Calculated properties

Task: estimate the transition-state theory on r2SCAN+rVV10 result for the reaction SiHCl3(g) + H* → SiHCl2* + HCl(g) (exchange with a surface group; the two bonds swap partners) at a surface Si atom on H-terminated Si(110) (1.25 nm² surface cell) (remark: not checked against measurements).
Answer: log10 of the reaction rate per free site in s⁻¹ from the gas at 1 Torr and 400 °C -14.8, log10 of the reaction rate per free site in s⁻¹ from the gas at 1 Torr and 600 °C -10.9, log10 of the reaction rate per free site in s⁻¹ from the gas at 1 Torr and 800 °C -8.4, log10 of the reaction rate per free site in s⁻¹ from the gas at 1 Torr and 1000 °C -6.6, base-10 logarithm of the rate constant (s⁻¹) at 400 °C, with the adsorbed state as the initial state -5.5 and base-10 logarithm of the rate constant (s⁻¹) at 600 °C, with the adsorbed state as the initial state -1.3

Q: What does B3LYP-D4/C-PCM give for the second intermediate in the aqueous cleavage of the Ge-H bond of GeH3-H by OH⁻ (3 further explicit waters, etchant at 1 mol/L, associative path; at this point: with the bond broken and a new group on the center)?
A: The Ge–H distance to the leaving group is 3.570 angstrom, the Ge-O bond length (entering group) is 1.817 angstrom and the angle between the newly formed bond and the leaving-group bond is 40 °.

Task: estimate the ωB97M-V//ωB97X-D3(BJ) result for the EI fragmentation P(OH)3 + e⁻ → [OH]⁺ + P(OH)2 + 2e⁻ (gas phase) (remark: not checked against measurements).
Answer: thermochemical onset at 0 K 17.50 eV

Task: estimate the r2SCAN+rVV10//rev-vdW-DF2 result for SiF2CH3 adspecies on the Si-terminated (011) surface of PtSi (cell axes b < a < c) (remark: the same calculation in rev-vdW-DF2 missed its lab check).
Answer: formation energy referenced to gas-phase CH4, SiH4, HF and H2 -3.60 eV

Q: What does r²SCAN give for an O atom (neighbours Ga at 1.95 Å (which has 4 O), In at 2.08 Å (6 O), In at 2.12 Å (5 O), Zn at 2.43 Å (4 O); 2.47 Å from the defect) at interstitial H (charge -1; as H on metal; nearest metals Zn at 1.7 Å, Ga at 1.7 Å, Zn at 2.9 Å, Zn at 3.0 Å and In at 3.3 Å) in amorphous oxide with a metal composition of In:Ga:Zn = 1:1:2 (remark: not checked against measurements; a learned potential made the glass; usually not the lowest form at this charge; includes a lasting rearrangement of the glass; without the cell's charged background, about 0.2 eV higher per unit of positive charge; with the core hole its sign may differ)?
A: The initial-state O 1s core-level binding energy shift relative to the O average in the defect-free film is -0.31 eV and the O 1s BE shift (initial state only, same atom, defective minus pristine) is -0.85 eV.

Task: estimate the r²SCAN result for interstitial O at the (112)[1-10] symmetric tilt grain boundary in C11b MoSi2 (4.89 solute atoms per nm²).
Answer: minimum O-Si distance 1.69 angstrom, minimum O-Mo distance 2.11 angstrom, oxygen solute charge by Bader partitioning -1.73 e and increase in normal expansion over the pure, solute-free grain boundary 0.35 angstrom

Q: What does r2SCAN+rVV10 give for the reaction C2H5* → H* + C2H4(g) (β-hydride elimination; the group's β H atom goes to the Si atom that bore the alkyl) at two bonded surface atoms (Si-C2H5 and C-H) on otherwise H-covered 4H-SiC(11-20) (1.07 nm² cell)?
A: The ZPE correction to Ea is -0.19 eV and the change in the reaction energy on including ZPE, with the products fully separated is -0.18 eV.

Q: What does ωB97X-D3(BJ) give for the gas-phase formation of TiBr3I and AlBrI2 from TiBr4 and AlI3 via ligand exchange?
A: The length of the first reactant's titanium–bromine bond undergoing reaction is 2.30 angstrom, the Mayer bond order in reactant 1 of the Ti–Br bond involved in the reaction is 1.24, the Hirshfeld charge q_Ti in reactant 1 is 0.30 e, the bond distance d(Al–I) (reactant 2, reacting bond) is 2.43 angstrom, the Mayer's bond order for the reacting aluminum-iodine bond in the second-listed reactant is 1.29 and the Hirshfeld (stockholder) charge of aluminum in the second reactant is 0.35 e.

Q: What does DD-r2SCAN give for interstitial C in wurtzite AlN (P63mc) (net spin 0 μB at charge +4 and 1 μB at charge +3) (remark: one charge is never the lowest (negative U); the same atoms are lower as another defect; an unsure charge correction; such values missed their lab check)?
A: The photon energy of vertical emission on electron capture at charge +4, if radiative is 3.69 eV, the vertical optical ionization energy, electron to the conduction band, initial charge state +3 is 6.58 eV, the vertical luminescence energy for valence-band hole capture, initial defect charge +3 is 0.07 eV and the E_opt (vertical), hole photoionization to the valence band from charge +4 is 2.96 eV.

Task: estimate the CCSD(T)//PBE0-D3(BJ) result for the gas-phase reaction SbH2F → SbH2 + F.
Answer: bond dissociation enthalpy at 298 K 416.7 kJ/mol

Task: estimate the transition-state theory on optB88-vdW//r2SCAN+rVV10 result for HfCl4 adsorbed on a full inhibitor layer of butylamine (bound by BuNH2 → C4H10N* + ½ H2; 6.1 per nm²) on clean tungsten (110) surface (1.48 nm² surface unit cell, gas-phase pressure of 10 Pa) (remark: not checked against measurements; with estimated vibrations).
Answer: common logarithm of the fraction of sites occupied by the intact molecule at equilibrium at 250 °C, disregarding reactions -9.1

Task: estimate the HISS result for an N vacancy near the interface of Si4O5N2 on Si(001) (1.9 Å into the amorphous Si4O5N2 from interface 2, at a site bonded to 3 Si) (remark: one site in one model; one charge is only metastable; the defect moves or rebonds away from this site; the same calculation in HSE06 missed its lab check).
Answer: (+1/-1) charge transition level above the Si VBM 1.94 eV